Computed values

Calculations on MoVC (P21/m) with PET-OMat-S (machine-learned potential) yield a B_0 of 226 GPa.
With MS0, we obtain for IrCuAl₄ (No. 12) a calculated band-gap energy of 0.00 eV.
With GAM, we obtain for TaRu₅Si₄ (No. 123) an electronic density of states near the Fermi level (within about 0.2 eV) of 0.366 states/eV per atom, a VRH shear modulus G of 144.3 GPa, an E_VRH of 371.3 GPa, a single-crystal elastic constant C11 of 520.4 GPa, a single-crystal elastic constant C12 of 158.3 GPa and a single-crystal elastic constant C13 of 198.6 GPa.
Calculations on CaPtH2 (R-3m) with DSH yield a calculated direct band gap of 1.579 eV.
Calculations on BaSbAsBi (No. 8) with r²SCAN+D3(BJ)-ATM yield a volume per atom of 34.0 Å^3/atom.
With GGA-PBEsol, we obtain for CsNaPdO₂ (No. 12) (remark: without LO-TO splitting) a highest optical phonon frequency at Γ of 552 cm⁻¹.
With DFT-LDA, we obtain for SnReS₂Se₂ (No. 187) (remark: without LO-TO splitting) a highest optical phonon frequency at Γ of 342 cm⁻¹.
Calculations on Li₄CaBi₂ (No. 166) with GGA-PBEsol yield an elastic Debye temperature θ_D of 256.5 K.
With HSE06 hybrid DFT, we obtain for ScCuNiSn (No. 216) a volume per atom of 15.6 Å^3/atom.
Calculations on NaAgGa₂S₄ (No. 82) with PBEsol+D3 yield a volume per atom of 21.4 Å^3/atom.
Calculations on Mg₂CdZn₃Se₆ (No. 156) with PET-OMat-S (machine-learned potential) yield a volume per atom of 25.7 Å^3/atom.
Calculations on Ca₅MgS₆ (No. 12) with r²SCAN+D3(BJ)-ATM yield a softest optical mode frequency at q = 0 (negative if unstable) of 151.4 cm⁻¹, an average ε_∞ of 4.691 and a zero-frequency electronic refractive index (directional average) of 2.166.